| compound | symmetry | functional | average volume per atom [Å³ per atom] |
|---|---|---|---|
| YTiZr6Cu4 | I4mm | HSEsol | 19 |
| hexagonal Y3Cu2In3 | P-62m, No. 189 | HISS | 23 |